Simulation summary

Task: estimate the r²SCAN result for a regular Si-O bond near the interface of crystalline monoclinic HfO2(001) on amorphous SiO2 (0.6 Å into the amorphous SiO2 from interface 1, total charge 0, reaction: Si-O + NH3 → Si-NH2 + H-O) (remark: one path at one site in one model; the bonds that change differ from those named; more than one step, with one saddle converged; not checked against measurements).
Answer: relative energy of the transition state (zero: separated neutral site and NH3 gas molecule) 1.39 eV

Q: What does RPBE give for a regular Si-Si bond near the interface of SiO2 on Si(001) (model 3) (1.6 Å into the Si from interface 1, total charge 0, reaction: Si-Si + NH3 → Si-NH2 + H-Si) (remark: one path at one site in one model; more than one step, with one saddle converged; not checked against measurements)?
A: The relative energy of the transition state (zero: separated neutral site and NH3 gas molecule) is 3.43 eV.